First-principles data

At the PBEsol level, the neutral V_C defect in ZrNbCN [R3m] (28-atom simulation cell, with respect to the elemental phases) shows a formation enthalpy of 1.38 eV.

As measured, LiNbO3 (R3c) has an electron affinity of 1.5 eV. At the HSEsol level, the LiNbO₃(001) surface [C2/c] (19.6 Å thick layer) shows a CBM depth below vacuum of 3.12 eV.

At the PBEsol level, IrPd2NiGe2 [P4/nmm] shows a cell parameter a of 3.716 Å and a c of 12.51 Å.

At the r2SCAN+rVV10 level, a neutral B interstitial in NbVC [P3m1] (27-atom cell, from the pure elements) (remark: doubtful: it includes the strain energy of another functional's geometry) shows a formation enthalpy of -0.66 eV.

At the PBE+D3(BJ) level, the neutral Al_Cu defect in AlCu [C2/m] (36 atoms per supercell) (remark: doubtful) shows a N(E) within ~0.4 eV of E_F of 0.335 states/eV per atom.

According to PBEsol, the neutral V_Zn defect (site 1 of 4) in Mg₃Zn₄O₇ [R3m] (42-atom simulation cell, with respect to the elemental phases) has a formation enthalpy of 5.71 eV.

According to BLYP, a (001)-cut slab of CoCu₂ (≈11 Å thick, Cu → Ni substitution at the outermost Cu sites) has a total magnetic moment per atom of 0.77 μB/atom.

At the PBEsol level, the Sn_Sb defect in Ga₃SbS₄ [I4/mmm] (on 1 of 4 sublattice sites) shows a cell parameter a of 5.376 Å, a c of 10.67 Å, a doped-site bond distance d_avg, averaged over the 6 nearest neighbours of 2.720 Å and a ΔV/V (per-atom volumes) of -0.119 %.